When a Mg vacancy in Mg2CdSe3 (space group Cc, #9) (Wyckoff position 4a (0, 0.08, 0)) is calculated with DFT-HSE06 (remark: further charges may be stable), the transition level above valence band (+2/0) is 0.87 eV, the transition level below conduction band (+2/0) is 2.02 eV, the transition level above valence band (0/-2) is 1.31 eV and the transition level below conduction band (0/-2) is 1.58 eV.
We ran r²SCAN with HSE06 band edges on antisite Ba on the Ag sublattice in BaAg2PdF6 (space group C2/m, #12) (remark: further charges may be stable) and found that its transition level above valence band (+1/0) is 1.70 eV and its transition level below conduction band (+1/0) is 1.59 eV.
When vanadium hopping between interstitial positions in Y3Al5O12 (space group Ia-3d, #230) (garnet, q=+2, unpaired electrons: 3) is calculated with DFT-r2SCAN, the migration barrier (in all three dimensions) is 1.08 eV.
When Ti on In's site next to interstitial O in bixbyite In2O3 (space group Ia-3) is calculated with DFT-HSE06, the binding energy (positive if they attract) (Ti_In(+1) + O_i(+1) → Ti_In–O_i(+2)) is 0.24 eV, the binding energy (positive if they attract) (Ti_In(+1) + O_i(0) → Ti_In–O_i(+1)) is 0.76 eV and the binding energy (positive if they attract) (Ti_In(+1) + O_i(-2) → Ti_In–O_i(-1)) is 1.32 eV.
We ran DFT-HSE06 on a Cl dopant on an O site next to a N dopant on an O site in m-ZrO2 (remark: Cl_O–N_O(+5) may not be converged) and found that its net spin moment (charge +5) is 1 μB.
When an Al dopant on a Ti site in ordered Hf0.5Ti0.5O2 (space group P-1, #2) is calculated with DFT-HSE06 (remark: further charges may be stable), the transition level above valence band (+1/-1) is 1.20 eV and the transition level below conduction band (+1/-1) is 3.75 eV.
When MgMo2O5(110) surface (space group Cmcm, #63) (terminated by 2 O over O) is calculated with r²SCAN+U, the surface energy is 0.8 J/m2.
When antisite N on the O sublattice in gamma-TaON (4i, frac. coords. 0.36 0 0.79, growth conditions minimizing the defect's E_form) is calculated with r²SCAN with HSE06 band edges, the formation energy with Fermi level at valence band top (charge +3) is 0.25 eV, the formation energy with Fermi level at valence band top (charge +2) is 0.81 eV and the formation energy with Fermi level at valence band top (charge -1) is 2.92 eV.
When La5Cu5O13(110) surface (space group P4/m, #83) (terminated by a half layer of LaCuO over O) is calculated with DFT-r2SCAN, the surface energy is 1.1 J/m2.
We ran DFT-r2SCAN on the (010) surface of CsNS2O4F2 (space group P21/c) (ending in O over O and SO2) and found that its surface energy is 0.1 J/m2.
We ran r²SCAN+rVV10 on the (101) surface of RbGdTe4 (space group P4/nbm) (ending in Te over Te and RbGd) and found that its moment within spheres of topmost atoms (Gd) is 7.03 μB.
We ran r²SCAN with HSE06 band edges on a Li dopant on a Zn site in ordered ZnSe0.875S0.125 (space group F-43m, #216) (Wyckoff 16e, fractional coordinates (0.62, 0.62, 0.62), defect formation energy minimized over allowed chemical potentials) and found that its formation energy with Fermi level at valence band top (charge +1) is 1.37 eV, its formation energy with Fermi level at valence band top (charge 0) is 1.00 eV and its formation energy with Fermi level at valence band top (charge -1) is 1.12 eV.
We ran DFT-r2SCAN on a random alloy of Ta0.233Nb0.767N (space group P-6m2) and found that its formation energy is -1.3 eV/atom.
We ran DFT-HSE06 on CaMgSnO4(001) surface (space group Imma, #74) (terminated by Sn2O4 over Ca, from the bulk band edges) and found that its electron affinity is 3.1 eV.
When the (110) surface of Ag5SiO4 (space group Pnnm) (ending in 2 O (out of Ag2O2) over 2 Ag (out of Ag2O2) and Si, from the bulk band edges) is calculated with DFT-r2SCAN, the ionization potential is 6.1 eV.
We ran DFT-HSE06 on the (100) surface of BiScO3 (space group C2/m) (ending in O over Bi, from the bulk band edges) and found that its electron affinity is 2.2 eV.
We ran DFT-r2SCAN on Y7Au2Te2(010) surface (space group Imm2, #44) (terminated by a half layer of YTe2 over Y) and found that its surface energy is 0.8 J/m2.
We ran r²SCAN with HSE06 band edges on a H interstitial in chalcopyrite ZnSnN2 (space group I-42d, #122) (growth conditions most conducive to defect formation) and found that its formation energy with Fermi level in mid gap is 0.13 eV.
We ran DFT-r2SCAN on ErCd3(010) surface (space group Cmcm, #63) (terminated by Cd over Er) and found that its work function is 3.6 eV.
We ran DFT-r2SCAN on glaserite-type Cs3NaMo2O8(01-11) surface (terminated by a half layer of Cs over O, from the bulk band edges) and found that its electron affinity is 0.6 eV.
When Au2Sb3Xe2F19 (space group P-1, #2) is calculated with r²SCAN+rVV10, the formation energy is -2.0 eV/atom.
We ran r²SCAN with HSE06 band edges on a Sn vacancy in Mg2SnGeN4 (space group Pmn21, #31) (remark: further charges may be stable) and found that its transition level above valence band (+1/0) is 1.82 eV, its transition level below conduction band (+1/0) is 0.91 eV, its transition level above valence band (0/-1) is 2.10 eV, its transition level below conduction band (0/-1) is 0.63 eV, its transition level above valence band (-1/-2) is 2.12 eV and its transition level below conduction band (-1/-2) is 0.61 eV.
When KC6O3NH2Cl2(010) surface (space group P-1, #2) (terminated by O over H) is calculated with r²SCAN+rVV10, the surface energy is 0.1 J/m2.
When antisite Mg on the Ba sublattice in BaMg5As4 (space group P-3m1, #164) (growth conditions most conducive to defect formation) is calculated with r²SCAN with HSE06 band edges, the formation energy with Fermi level in mid gap is 0.53 eV.
When O vacancy in BaLa2In2O7 (space group P42/mnm) (site 8j at 0.31 0.31 0.29) is calculated with r²SCAN with HSE06 band edges (remark: further charges may be stable), the emission width at 300 K (hole capture at charge +1) is 0.55 eV.
We ran r²SCAN with HSE06 band edges on a Mg dopant on an In site in Sc3InS6 (space group R3, #146) (growth conditions most conducive to defect formation) and found that its formation energy with Fermi level in mid gap is 0.24 eV.
When the (101) surface of In4As3Te (space group I-42m) (ending in half a plane of As over In) is calculated with r²SCAN+rVV10, the tensile surface stress averaged over directions is 1.4 N/m.
When a random alloy of La3Ir0.625Nb0.375O7 (space group Cmcm) is calculated with DFT-HSE06, the computed band gap is 1.7 eV.
We ran r²SCAN+rVV10 on a random alloy of AgIn(Te1−xSex)2 (x = 0.625) (space group I-42d, #122) and found that its volume is 30 Å³/atom.
When a neutral Co vacancy in FeCo2B (space group Pnma, #62) (under cobalt-rich conditions) is calculated with DFT-r2SCAN, the formation energy is 1.6 eV.
When W2CoB2(112) surface (space group Immm, #71) (terminated by B over W) is calculated with DFT-r2SCAN, the surface energy is 3.3 J/m2.
When Ag vacancy (V_{Ag}) diffusion in AgCu2PS4 (space group Pmn21, #31) (ion charge: 1, path: the easiest that leads in all three directions) is calculated with r²SCAN on a learned potential's paths, the migration barrier in all three directions by its own sites alone is 1.45 eV.